| formula | symmetry | case | theory | remark | formation energy E_f [eV] |
|---|---|---|---|---|---|
| AlGaInP3 | P21 | neutral phosphorus vacancy (V_P) (next to 1 Al, 2 Ga and 1 In), 24-atom supercell, elemental reference states | r²SCAN | - | 3.45 |
| Al3In4P7 | R3m | neutral indium vacancy (V_In) (site 4 of 4), 42-atom supercell, elemental reference states | r²SCAN | - | 4.36 |
| AgIn5Y3 | P31m | neutral interstitial hydrogen atom (H_i), 27-atom supercell, elemental reference states | MACE-MPA-0 (machine-learned potential) | - | -0.23 |
| Al4GaRhSc | P4/mmm | neutral rhodium vacancy (V_Rh), 28-atom supercell, elemental reference states | PBEsol | - | 3.51 |
| OScY3 | Pm-3m | neutral yttrium vacancy (V_Y), 35-atom supercell, elemental reference states | r²SCAN | - | 2.01 |
| Al4C6HfZr2 | R-3m | neutral zirconium interstitial (Zr_i), 52-atom supercell, elemental reference states | PBEsol | - | 1.11 |
| F3HLi4 | Pm-3m | neutral fluorine vacancy (V_F), 32-atom supercell, elemental reference states | HSE06 | - | 7.08 |
| Cu2TaZn3 | P4/mmm | neutral zinc-on-tantalum antisite (Zn_Ta), 24-atom supercell, elemental reference states | GAM | - | 0.49 |
| ordered ZnS0.5Te0.5 | R3m | neutral tellurium vacancy (V_Te) (site 2 of 2), 32-atom supercell, elemental reference states | PET-OMat-S (machine-learned potential) | - | 2.62 |
| CdHg2Ti | P4/mmm | neutral mercury-on-titanium antisite (Hg_Ti), 32-atom supercell, elemental reference states | PET-OMat-S (machine-learned potential) | - | 0.75 |
| AuPd3Te8 | C2/m | neutral palladium vacancy (V_Pd) (site 2 of 2), 36-atom supercell, elemental reference states | LDA | doubtful: it includes the strain energy of another functional's geometry | 1.69 |
| RbNaAgSb | P21/m | neutral Ag-on-Sb antisite, 32-atom cell, from the pure elements | HSE06 | doubtful: it includes the strain energy of another functional's geometry | 2.92 |
| OY3 | P6322 | neutral oxygen vacancy (V_O), 24-atom supercell, Y-rich conditions | r²SCAN | - | -0.01 |
| B4Ir5La2 | Fmmm | neutral boron vacancy (V_B), 33-atom supercell, elemental reference states | PET-OMAD-S (machine-learned potential) | - | 0.84 |
| TiTaPt2Al4 | Pmm2 | neutral Al vacancy (site 3 of 4), 32-atom cell, from the pure elements | HSE06 | doubtful: it includes the strain energy of another functional's geometry | 2.36 |
| YC3O6H3 | R3m | neutral carbon vacancy (V_C), 26-atom supercell, elemental reference states | WC | doubtful: it includes the strain energy of another functional's geometry | 4.75 |